Simulation summary

DFT-PBEsol run on willemite-II Si3N4 (space group I-43d), at 2 GPa finished: computed Eg (direct) = 4.153 eV [experiment: Si3N4 (c (cubic), Fd-3m) at ambient pressure: band gap = 4.8 eV]
RPBE run on CaPb3I8, sheet, +3% biaxial strain in its plane finished: electron affinity (EA) = 3.89 eV
GLLB-SC run on indium gallium oxide InGaO3 (space group R-3), pressure: 16 GPa finished: conduction-band effective mass = 0.27 mₑ
DFT-PBE run on cadmium selenide (space group P63/mmc) finished: G_Hill = 14.45 GPa, polycrystalline Young's modulus (Hill) = 39.32 GPa, E − E(P3221) = -1.35 meV per atom [experiment: CdSe (P63mc): shear modulus = 15.3 GPa, Young's modulus = 50 GPa]